| Crystal | Symmetry | Method | Mean electron mass [electron masses] |
|---|---|---|---|
| Al2O3 | R3m | r2SCAN | 0.38 |
| SrCaTi2O6 | P4/mmm | PBE+U | 0.62 |